reaction MoHCp2* → MoH(Cp)* + (Cp)* on Mo(321) by rev-vdW-DF2 (remark: this method puts whole depositions too far uphill) -> energy change of the surface reaction, each species adsorbed on its own -0.72 eV
interstitial O at the coincidence interface of NiAl(110) with two sheets of graphene, one solute atom per 1.04 nm², matched at 9:20 surface cells, rotated by 30°, graphene strained by 0.8% and -1.2% by r2SCAN+rVV10 (remark: the same calculation in r2SCAN missed its lab check; an idealized interface, with no sites tried inside the graphene) -> W_sep(with solute) − W_sep(clean) per solute atom (Rice-Wang, solute on the graphene fracture surface) 4.23 eV, change in the work of separation per area (solute on the graphene fracture surface) 0.65 J/m²